First-principles data

* interstitial H near the interface of HfO₂/SiO₂ on Si(001), interface 1 (upper (001) face of Si, against SiO₂), 0.7 Å deep in Si, 2 bonded Si neighbours when charged +1, 1 when charged -1: HISS (remark: one site in one model; a metastable level in HSE06; the same calculation in HSE06 missed its lab check) (+1/0) charge transition level above the Si VBM 1.12 eV, (0/-1) charge transition level above the Si VBM 1.18 eV
* silicon vacancy close to the Si(110)/SiO₂ interface, site with 4 bonded Si neighbours, 4.7 Å into Si from interface 1: r²SCAN (remark: one site in one model; the same calculation in HSE06 missed its lab check) (0/-1) charge transition level above the Si VBM 0.48 eV
* N vacancy with added 2 H near the interface of Si3N4 on Si(001), depth in Si = 0.1 Å, relative to interface 1: r²SCAN (remark: one site in one model; one charge is only metastable; the same calculation in HSE06 missed its lab check) (0/-1) charge transition level above the Si VBM 0.97 eV
* interstitial H near the interface of Si4O5N2 on Si(001), 1.3 Å into the Si from interface 1, bonded to 1 Si at charge +1, bonded to 1 Si at charge -1: TASK (remark: one site in one model; one charge is only metastable; includes a wider rearrangement of the stack; a lower state of another sort isn't counted; not converged with the cell's size; its depth differs with its charge; the same calculation in HSE06 missed its lab check) (0/-1) charge transition level above the Si VBM -0.33 eV